DFT results

(010) MgCd2Te3 surface (space group Imm2), 13.7 Å thick film by DFT-PBEsol => E_vac − E_VBM 5.5 eV
(100) Al2SeS surface (space group Pmn21), 11.2 Å thick film by DFT (LDA) => E_vac − E_VBM 5.4 eV